First-principles data

Crystal & Symmetry & Case & Theory & Remark & Result \\
\hline
wurtzite AlN & - & nearest-neighbor Y_Al–N_i pair, charge +1, spin 1, about C1 symmetry, nucleus: N with 4 Al at 1.84 to 1.91 Å, 2.89 Å from the atom with the most spin & r2SCAN on HSE06 geometries & in a test radical the isotropic part was over 25% off the all-electron value & ¹⁴N Fermi contact hyperfine constant 3.07 MHz; axial part b of the ¹⁴N hyperfine interaction (A∥ = a_iso + 2b) 0.96 MHz \\
h-BN & P63/mmc & N on B's site, at the measured lattice, charge +1, spin 1/2, about D3h symmetry, nucleus: N with 1 N at 1.38 Å and 2 B at 1.48 Å, 1.38 Å from the atom with the most spin, mean of 3 alike & HSE06 & - & ¹⁴N Fermi contact hyperfine constant 1.43 MHz; axial part b of the ¹⁴N hyperfine interaction (A∥ = a_iso + 2b) 6.89 MHz; e²Qq/h (¹⁴N) 5.52 MHz; EFG asymmetry parameter η 0.25; N↑ − N↓ in the atom's Voronoi cell 0.110 electrons; atomic s spin population ρ_s (PAW sphere) 0.002 electrons \\
alpha-GaN & - & nearest-neighbor Be_Ga–Fe_Ga pair, charge 0, spin 3, about C1 symmetry, nucleus: N with 3 Ga at 1.94 Å, 3.83 Å from the atom with the most spin & DD-PBE0 on HSE06 geometries & a state with opposed spins is lower; not HSE06's ground state & ¹⁴N Fermi contact hyperfine constant 4.58 MHz; axial part b of the ¹⁴N hyperfine interaction (A∥ = a_iso + 2b) 5.96 MHz; e²Qq/h (¹⁴N) 4.33 MHz; N↑ − N↓ in the atom's Voronoi cell 0.774 electrons \\